We ran vdW-DF2 on EtSH adsorbed on Cu(100), with half a layer of Cl in fourfold hollows (c(2×2)) (molecularly adsorbed at 0.99 per nm²) (remark: not checked against measurements) and found that its ΔE$_{ads}$ (negative means binding) is -0.32 eV. We ran HSE on C on O's site next to Ti on Hf's site in monoclinic HfO2 (P21/c) (charge +1, spin 1/2, on the O site with 3 Hf at a mean 2.08 Å, about C1 symmetry, nucleus: Ti with 1 C at 1.96 Å and 6 O at 1.99 to 2.23 Å, part of the defect, 1.96 Å from the atom with the most spin) (remark: this charge is never the stable one) and found that its Voronoi spin population of the atom is 0.085 electrons, its atomic s spin population ρ$_{s}$ (PAW sphere) is 0.001 electrons, its atomic p spin population ρ$_{p}$ (PAW sphere) is 0.003 electrons and its integrated d spin density inside the atomic PAW sphere is 0.073 electrons. We ran r2SCAN ΔSCF on r2SCAN+rVV10 geometries on a C atom (in a molecule with no bond to the surface; bonded to 3 H and C; one of 2 alike) of intact adsorbed iPrOH on hydroxylated α-Al2O3(0001), with 15.3 bridging OH per nm² (coverage 0.73 per nm²) (remark: not checked against measurements) and found that its C 1s BE shift relative to C bonded to 3 H and C in isolated gas-phase IPA, 2-atom average is -1.04 eV, its initial-state part of the C 1s shift (relative to C bonded to 3 H and C in gaseous iPrOH, a mean over 2 such atoms) is -0.11 eV and its final-state (screening) part of the C 1s shift (relative to C bonded to 3 H and C in gaseous iPrOH, a mean over 2 such atoms) is -0.93 eV. We ran LAK on r2SCAN geometries on a Ga atom (bonded to 4 O; 2.61 Å from the defect) at interstitial H (charge -1; as a hydroxyl; nearest metals Zn at 2.3 Å, Zn at 2.4 Å, Ga at 2.5 Å, Ga at 2.6 Å and Zn at 2.7 Å) in amorphous phase of In-Ga-Zn-O with 2:3:1 cation stoichiometry (remark: such values missed their lab check; a learned potential made the glass; metals trap two of the electrons, and in HSE06 such forms are almost never as stable as charge +1; the sign means little, as η is near 1) and found that its ⁷¹Ga C_Q is 5.8 MHz. We ran r2SCAN+rVV10 on the reaction Ti-O + NH3 → Ti-NH2 + H-O of one molecule with one Ti-O bond in SrTiO$_{3}$ in non-crystalline form (at one 1.92 Å bond picked as typical, with the attacked Ti bonded to 5 O, and the leaving O to 3 Ti and 2 Sr at angles of 84°, 92°, 102° and 114° to the bond) (remark: a learned potential made the glass; other bonds change too) and found that its ZPE correction to the energy of the reactant complex (relative to the isolated molecule and pristine glass) is 0.13 eV. When the gas-phase abstraction NbF5 + GeH3 → NbF4 + GeH3F is calculated with r2SCAN-D4//ωB97X-D3(BJ) (remark: the same calculation in ωB97M-V missed its lab check on transition metals' reaction enthalpies), the ΔH$_{rxn}$ at 298 K is 19.1 kJ mol⁻¹. We ran ωB97M-V/SMD//B3LYP-D4 on the second activated complex formed as F⁻ breaks the Ge–Si bond of GeH$_{2}$(SiH$_{3}$)-SiH$_{3}$ (a cluster mimicking SiGe) in aqueous solution (2 further explicit waters, etchant at 1 mol/L, direct path with no adduct; at this point: H transfer) and found that its q$_{IAO}$(central Ge) is 0.67 e and its IAO charge q(Si) of the leaving atom is -0.05 e. We ran r2SCAN with a full core hole on an O atom (of a hydroxyl; neighbours Zn at 2.05 Å (which has 4 O), In at 2.22 Å (5 O), In at 2.25 Å (6 O); H at 0.966 Å; 0.97 Å from the defect) at interstitial H (charge +1; as a hydroxyl; nearest metals Zn at 2.5 Å, In at 2.8 Å, In at 2.8 Å, Ga at 3.0 Å and In at 3.1 Å) in amorphous InGaZnO4 (cooled at 270 K/ps) (remark: such values missed their lab check; a learned potential made the glass) and found that its E$_{onset}$(with defect) − E$_{onset}$(without defect) for the same atom's O K-edge absorption is 2.56 eV and its O K-edge absorption centroid shift relative to the same atom without the defect is 0.94 eV. We ran HSE06 on r2SCAN geometries on an O atom (bonded to 2 In and 1 Zn; 3.35 Å from the defect) at interstitial H (charge -1; as H on metal; nearest metals Zn at 1.7 Å, Zn at 1.8 Å, In at 3.0 Å, Ga at 3.0 Å and In at 3.2 Å) in amorphous phase of In-Ga-Zn-O with 2:1:2 cation stoichiometry (remark: such values missed their lab check; a learned potential made the glass; usually not the lowest form at this charge) and found that its nuclear quadrupole coupling constant C_Q of ¹⁷O is 5.26 MHz. We ran DD-r2SCAN on a scandium atom occupying a silicon lattice site in Si$_{2}$N$_{2}$O (Cmc2$_{1}$) (ground-state structure at each charge state q) (remark: the supercell may bias an open shell's anisotropy; not checked against measurements) and found that its minimum principal component of the elastic dipole tensor for q = 0 (positive = expansive) is 2.5 eV, its second-largest principal component of the elastic dipole tensor for charge state 0 (positive if the defect expands the lattice) is 15.4 eV and its highest principal component of the elastic dipole tensor, P$_{max}$ (charge state 0, positive for expansion of the host) is 17.8 eV. When an O atom (neighbours Ga at 1.83 Å (which has 4 O), Ga at 1.92 Å (5 O), Ga at 2.05 Å (5 O)) in gallium zinc oxide (amorphous, 5 Ga per 1 Zn) (sample 6, generated by quenching, no defect introduced) is calculated with r²SCAN (remark: not checked against measurements; a learned potential made the glass), the O 1s XPS binding energy shift (initial-state approximation) referenced to the mean of all O sites in the defect-free film is -0.10 eV. We ran RPBE on RhSi (P213) (B20 structure, in shear on (001) along [010], other stresses relaxed) and found that its true shear stress τ at γ = 15.8% is 9.87 GPa, its true shear stress τ at γ = 16.6% is 9.69 GPa and its true shear stress τ at γ = 17.5% is 9.25 GPa.